Task: estimate the r²SCAN result for one carbon atom introduced into the amorphous Ru80P20 structure (in a single cell, at the most stable site, nearest Ru atoms at 1.94, 1.98, 2.05, 2.10, 2.15, 2.37 Å) (remark: a learned potential made the glass).
Answer: vibration frequency of the softest of the three carbon modes in a static host 380 1/cm, C local vibrational mode (LVM) frequency (middle of three, fixed host) 504 1/cm and ω_max of the three C vibrational modes in the frozen-host approximation 740 1/cm